[r²SCAN+rVV10//rev-vdW-DF2] the reaction Mo(OH)Cl3* + H* → MoCl3* + H2O* on Mo(110) (remark: this method puts whole depositions too far uphill): reaction energy for separately adsorbed reactants and products = 1.99 eV
[RPBE//rev-vdW-DF2] HCOOH* → HCOO* + H* on ethylbenzene-precovered Ru(0001) (1.3 molecules/nm²), 1.59 nm² cell, PhEt: ethylbenzene (remark: not checked against measurements): reaction energy for separately adsorbed reactants and products = -0.96 eV